DFT results

1. aqueous cleavage of the In-O bond of In(OH)2(H2O)-OZn(OH)(H2O)2 (a cluster model of an oxide of In, Ga, Zn or Sn, such as IGZO or ITO) by acid hydrolysis with H3O⁺, hydrolytic pathway, 1 M etchant, 3 added explicit waters: ωB97M-V/SMD//B3LYP-D4 (remark: this method missed its lab check; includes the metal's uptake of water; the metal may hold too few waters; forms with a further bridge, which can be much lower, were left out) ΔG(separated reactants → reactant complex) at 25 °C -59.2 kJ mol⁻¹, free energy of the activated complex relative to the isolated reactants, In-O rupture and H transfer, 25 °C -20.3 kJ mol⁻¹, product-complex free energy at 25 °C, referenced to the free reactants -47.8 kJ mol⁻¹